DFT results

compound, symmetry, case, functional, remark, result, expt.
La2AlFeO6, "Fm-3m, no. 225", (1+1) SL, WC, doubtful: the result may owe much to the strain of another method's geometry, maximum site-projected spin moment 3.724 Bohr magnetons, -
chromium sulfide chloride, -, "2D form, bilayer, 180° twist, Cl on top of Cr", rVV10, -, maximum site-projected spin moment 2.827 Bohr magnetons; bilayer E_bind per unit area 0.300 J m-2, -
HoCsS2, "R-3m, no. 166", -, GGA-PBEsol, not the ground state, maximum site-projected spin moment 3.817 Bohr magnetons, -
MnPtSe2S2, "P21/m, no. 11", (2+2) SL, r2SCAN+rVV10, -, maximum site-projected spin moment 3.328 Bohr magnetons, -
BaSrCuO3, "Pmmn, no. 59", (2+2) SL, GGA-PBEsol, doubtful, maximum site-projected spin moment 0.105 Bohr magnetons, -
GdRh3C, "Pm-3m, no. 221", -, HSE06 hybrid DFT, -, maximum site-projected spin moment 6.891 Bohr magnetons, -
Y3TiO, Pm-3m, -, DFT-LDA, doubtful, maximum site-projected spin moment 0.000 Bohr magnetons, -
GdLuO3, P-3m1, 2 + 2 superlattice, r2SCAN meta-GGA, -, maximum site-projected spin moment 6.749 Bohr magnetons, -
NaCuMnTeSe, "P3m1, no. 156", (1+1) SL, vdW-DF-C09, -, maximum site-projected spin moment 4.384 Bohr magnetons, -
CrGeO2, "R-3m, no. 166", -, GGA-PBEsol, -, maximum site-projected spin moment 2.751 Bohr magnetons, -
VSnO4, "Cmmm, no. 65", (1+1) SL, PBE0-1/3, -, maximum site-projected spin moment 0.886 Bohr magnetons, -
rubidium tetrachloromanganate(II), "I4/mmm, no. 139", -, HSE06 hybrid DFT, not the ground state, maximum site-projected spin moment 4.594 Bohr magnetons, "ordered moment 4.4 μB (tetragonal, for Mn, 4.2 K)"
Cs2MnCdBr6, "P-3m1, no. 164", (1+1) SL, GGA-PBEsol, -, maximum site-projected spin moment 4.377 Bohr magnetons; Voigt–Reuss–Hill shear modulus 4.33 GPa; Young's modulus E in the Hill approximation 11.78 GPa; maximum zone-centre vibrational frequency of the computational cell 196.1 cm^-1; ν (Hill average) 0.361, -
DyVO4, I41/amd, -, HSE06 hybrid DFT, -, maximum site-projected spin moment 4.944 Bohr magnetons, "ordered moment 9 μB (for Dy, 1.85 K)"
CsGdSe2, "R-3m, no. 166", -, HSE12s, -, maximum site-projected spin moment 7.053 Bohr magnetons, -
CaMnO2, P4/mmm, 1 + 1 superlattice, HSE06 hybrid DFT, not the ground state, maximum site-projected spin moment 4.593 Bohr magnetons, -
uranium oxytelluride, "P4/nmm, no. 129", -, HSE06 hybrid DFT, -, maximum site-projected spin moment 2.038 Bohr magnetons, "ordered moment 2 μB (PbFCl type, for U)"
MoTaO4, P2/m, -, r2SCAN+rVV10, -, maximum site-projected spin moment 2.501 Bohr magnetons, -
Sc2Ti2GaGe, "P4mm, no. 99", (1+1) SL, AM05, "doubtful: the run may have ended in a false, metastable or unconverged electronic or spin state", maximum site-projected spin moment 0.004 Bohr magnetons, -
HfTiFe8Zn2, P-4m2, 1 + 1 superlattice, v2-sregTM, "doubtful: differences from other cells or methods may come from unequal k-meshes, smearings or other settings", maximum site-projected spin moment 1.689 Bohr magnetons, -
MgIr2CoC, P4/mmm, -, BLYP, doubtful, maximum site-projected spin moment 0.989 Bohr magnetons, -
Rb2MnBr2Cl2, "I4/mmm, no. 139", (1+1) SL, PBEsol+SOC, not the ground state, maximum site-projected spin moment 4.418 Bohr magnetons; largest single-atom μ_orb (magnitude) 0.009 Bohr magnetons, -
Zr2Mn2Co2SnPb, "Pmn21, no. 31", (2+2) SL, HSE06 hybrid DFT, -, maximum site-projected spin moment 3.897 Bohr magnetons, -